{"compound": "gas-phase CF₃⁺ formation via e⁻ + Ti(CF₃)Cl₃ → TiCl₃ + CF₃⁺ + 2e⁻", "method": "ωB97M-V//ωB97X-D3(BJ)", "remark": "not checked against measurements", "Eth (thermochemical, 0 K) [eV]": 10.80}